DFT results

sodium gold fluoride NaAuF4 (#140); hybrid DFT (HSE06); energy of formation: -1.78 eV/atom
Mn1 O6 Te2 (#14); DFT (PBE); density: 4.87 g/cm³; energy above competing phases: -13 meV/atom; cohesive energy: 4.28 eV/atom
nickel iron vanadium oxide NiFe2VO6 (#7); DFT (r2SCAN); largest atomic moment: 3.74 μB; magnetisation: 0.00 T; lead of parallel spins over the best other order: -170 meV per magnetic atom
Ca-Mn-Bi compound CaMnBi2 (#129); DFT (r2SCAN); density: 7.52 g/cm³; energy above competing phases: -14 meV/atom; cohesive energy: 2.98 eV/atom; states at Fermi level: 0.24 per eV per atom
Ti-Ga compound Ti3Ga (#223); DFT (PBE); theoretical band gap: 0.00 eV
F2 Mg2 S1 (#164); DFT (PBE); net moment: 0.00 μB/atom
Ni-Cu compound Ni7Cu (#187); DFT (PBE); energy of formation: 0.04 eV/atom
calcium aluminum ruthenium oxide CaAlRuO5 (#15); DFT (r2SCAN); largest atomic moment: 1.46 μB; magnetisation: 0.00 T; lead of parallel spins over the best other order: -116 meV per magnetic atom
Br3 Ge1 Rb1 (#33); DFT (r2SCAN); energy of formation: -1.20 eV/atom
scandium selenide Sc2Se3 (#12); r2SCAN+rVV10; energy of formation: -1.97 eV/atom
Zr2Ir2Sn (Immm); DFT (r2SCAN); shear modulus: 31 GPa; Young's modulus: 87 GPa
cesium barium bromide CsBaBr3 (#12); HSEsol; theoretical band gap: 5.24 eV
BaTiWN4 (I-4); hybrid DFT (HSE06); volume: 19.0 Å³/atom
K3Au3Sb2 (R-3m); r2SCAN+rVV10; bulk modulus: 25 GPa
cubic Ca3AsN; r2SCANh; theoretical band gap: 1.59 eV
Br10 S2 Sr7 (#6); DFT (r2SCAN); volume: 30.3 Å³/atom